Calculated properties

compound	symmetry	theory	result
ordered Zn₀.₅Cd₀.₂₅Hg₀.₂₅Te₀.₇₅Se₀.₂₅	No. 8	DFT-HSE06	average distance d_avg from Se to the 4 nearest atoms 2.598 Å; average distance d_avg from Te to the 4 nearest atoms 2.746 Å
GaLiSeS	No. 24	DFT-HSE06	average distance d_avg from Se to the 4 nearest atoms 2.467 Å
Zn₃TeSe₂	No. 24	DFT-r2SCAN	average distance d_avg from Se to the 4 nearest atoms 2.520 Å
ordered Mg₀.₂Hg₀.₈Se₀.₆S₀.₂Te₀.₂	No. 20	DFT-r2SCAN	average distance d_avg from Se to the 4 nearest atoms 2.672 Å